Calculated properties

Task: estimate the PBEsol on HSE06 geometries result for the complex formed by a P-on-N substitution and a Mn-on-Ga substitution in wurtzite gallium nitride [P63mc] (charge +2, spin 1, about C3v symmetry, nucleus: Ga with 4 N at 1.92 to 2.04 Å, 3.25 Å from the atom with the most spin, mean of 6 alike) (remark: the isotropic part lacks core polarization).
Answer: isotropic ⁶⁹Ga hyperfine coupling a 19.2 MHz and axial ⁶⁹Ga hyperfine coupling b (A∥ = a + 2b) 1.37 MHz

Q: What does r2SCAN on HSE06 geometries give for the complex formed by a Fe-on-Ga substitution and a C-on-O substitution in monoclinic gallium oxide (charge +1, spin 2, on the Ga site with 6 O at a mean 2.00 Å and the O site with 3 Ga at a mean 1.87 Å, about Cs symmetry, nucleus: Ga with 4 O at 1.83 to 1.86 Å, 3.35 Å from the atom with the most spin, mean of 2 alike) (remark: may be spin-contaminated; the isotropic part lacks core polarization; in a test radical the isotropic part was over 25% off the all-electron value)?
A: The isotropic ⁶⁹Ga hyperfine coupling a is 10.6 MHz and the axial ⁶⁹Ga hyperfine coupling b (A∥ = a + 2b) is 1.02 MHz.